Calculated properties

Q: What does r2SCAN+rVV10 give for a surface Cu atom (bonded to 9 Cu, and to As of the adsorbate; 0.1 Å above the adsorbate-free surface's top heavy atom) beside intact adsorbed AsH3 on clean (111) surface of copper (surface concentration Γ = 1.14 nm⁻²)?
A: The shortest bond length Cu-Cu is 2.54 Å, the longest bond length Cu-Cu is 2.55 Å and the bond length Cu-As (to the adsorbate) is 2.36 Å.